| Formula | Space group | System | Functional | Stokes shift of Ce³⁺ [eV] |
|---|---|---|---|---|
| hexagonal Gd₃LuMgSi₃O₁₃ | #173 | - | r2SCAN+U ΔSCF | 0.38 |
| tetragonal Sr₃SiO₅ | #130 | - | r2SCAN+U ΔSCF | 0.44 |
| takedaite (Ca₃(BO₃)₂) | - | - | r2SCAN+U ΔSCF | 0.30 |
| BaGdO2F | Imma | - | PBEsol ΔSCF | 1.09 |
| orthorhombic BaSrLaAlO₅ | #46 | - | PBEsol ΔSCF | 0.31 |
| tetragonal LaOBr | #129 | - | r2SCAN+U ΔSCF | 0.45 |
| Sr3(BO3)2 | R-3c | - | r2SCAN+U ΔSCF | 0.36 |
| monoclinic Ca₃Gd₉Al₁₃Si₇O₄₄N₄ | #5 | - | PBEsol ΔSCF | 0.39 |
| rhombohedral Sr₃Lu(BO₃)₃ | #148 | site: Lu2 | r2SCAN+U ΔSCF | 0.29 |
| trigonal BaSrSF₂ | #156 | - | r2SCAN+U ΔSCF | 0.31 |
| β-Ca₂SiO₄ | #14 | site: Ca2 | r2SCAN+U ΔSCF | 0.55 |
| Gd4Si3O12 | R3 | site: Gd4 | r2SCAN+U ΔSCF | 1.05 |